## GaSnBi(100) surface in I4mm, 12.0 Å thick film
r2SCAN results
surface energy: 0.32 J/m²

## CoMnS3(100) surface in P21/m, 11.3 Å thick film
PBEsol+SOC results
surface energy: 0.80 J/m²

## SrMgPt2Si2 in P-3m1, (10-10) surface, 11.0 Å film
PET-OMAD-S (machine-learned potential) results
surface energy: 1.53 J/m²

## SrCd2(110) surface in Imma, 6.4 Å thick film
r2SCAN+D3(BJ)-ATM results
surface energy: 0.86 J/m²

## Ir4Co5(110) surface in I4/mmm, 11.0 Å thick film
HISS results
remark: doubtful: it includes the strain energy of another functional's geometry
surface energy: 1.45 J/m²

## RbLaS2(11-20) surface in R-3m, 4.3 Å thick film
CHGNet 0.3.0+D3(BJ) (machine-learned potential) results
surface energy: 0.56 J/m²

## ScCu4P2(11-20) surface in R-3m, 7.8 Å thick film
LDA results
remark: doubtful: it includes the strain energy of another functional's geometry
surface energy: 1.64 J/m²

## Hf2ZrTaSi2 in Fmm2, (110) surface, 6.7 Å film
MACE-MPA-0 (machine-learned potential) results
surface energy: 1.98 J/m²

## FeAuSb4 in P2/m, (110) surface, 6.3 Å film
r2SCAN results
surface energy: 0.58 J/m²

## Sc3PdAg2(110) surface in P4/mmm, 9.4 Å thick film
PET-OMat-S (machine-learned potential) results
surface energy: 1.02 J/m²

## HfNb2Mo(110) surface in P4/mmm, 9.1 Å thick film
TM results
remark: doubtful: it includes the strain energy of another functional's geometry
surface energy: 2.40 J/m²

## K2NiF6 in Fm-3m, (110) surface, 11.4 Å film
r2SCAN+rVV10 results
surface energy: 0.34 J/m²

## Li2O(001) surface in P42/mnm, 9.2 Å thick film
rev-vdW-DF2 results
remark: doubtful: it includes the strain energy of another functional's geometry
surface energy: 1.28 J/m²

## LiSrP(11-20) surface in P-6m2, 8.5 Å thick film
LDA results
remark: doubtful: it includes the strain energy of another functional's geometry
surface energy: 0.89 J/m²

## RhCoCuAl3 in Amm2, (010) surface, 10.4 Å film
PBEsol results
surface energy: 1.71 J/m²

## SrScAgTe3(001) surface in P21/m, 9.5 Å thick film
PET-OMat-S (machine-learned potential) results
surface energy: 0.21 J/m²

## CoGe2 in I4/mcm, (101) surface, 3.8 Å film
HSE06 results
remark: doubtful: it includes the strain energy of another functional's geometry
surface energy: 1.06 J/m²

## HgIn4P4S(11-20) surface in R3m, 8.3 Å thick film
revTPSS results
remark: doubtful: it includes the strain energy of another functional's geometry
surface energy: 0.47 J/m²

## Ba4CaF10 in I4/m, (100) surface, 9.5 Å film
HISS+SOC results
remark: doubtful: it includes the strain energy of another functional's geometry
surface energy: 0.93 J/m²

## Pd4AgSn(100) surface in C2/m, 12.6 Å thick film
PET-OMAD-S (machine-learned potential) results
surface energy: 1.59 J/m²

## La3SnSb2(100) surface in Immm, 9.0 Å thick film
HSE06 results
remark: doubtful: it includes the strain energy of another functional's geometry
surface energy: 0.89 J/m²

## Zr3CoSi2 in Pnma, (001) surface, 10.3 Å film
LDA results
remark: doubtful: it includes the strain energy of another functional's geometry
surface energy: 2.06 J/m²

## Co2PtNiCu4(11-20) surface in P3m1, 5.1 Å thick film
EAM (force field) results
surface energy: 2.06 J/m²

## Cd2HgTe3(010) surface in Cc, 6.9 Å thick film
SevenNet-0 (machine-learned potential) results
surface energy: 0.14 J/m²

## AgAl3(110) surface in P4/nmm, 10.2 Å thick film
optB86b-vdW results
remark: doubtful: it includes the strain energy of another functional's geometry
surface energy: 1.11 J/m²

## V3Cr4(11-20) surface in R3m, 8.1 Å thick film
PBEsol results
surface energy: 3.26 J/m²

## Y4ScSe4(110) surface in I4/m, 18.5 Å thick film
SevenNet-l3i5 (machine-learned potential) results
surface energy: 0.51 J/m²

## PtPdTe4 in C2/m, (110) surface, 7.9 Å film
r2SCAN results
surface energy: 0.65 J/m²

## Ti2TaMo3 in P3m1, (11-20) surface, 6.8 Å film
r2SCAN+SOC results
remark: doubtful: it includes the strain energy of another functional's geometry
surface energy: 2.55 J/m²

## ordered Ba0.75Sr0.25(11-20) surface in P-6m2, 4.3 Å thick film
r2SCAN results
surface energy: 0.36 J/m²

## Sc8AgGa2 in C2/m, (110) surface, 13.3 Å film
LDA results
remark: doubtful: it includes the strain energy of another functional's geometry
surface energy: 1.63 J/m²

## Au8Sb(100) surface in I4/mmm, 8.9 Å thick film
HSE06 results
remark: doubtful: it includes the strain energy of another functional's geometry
surface energy: 0.85 J/m²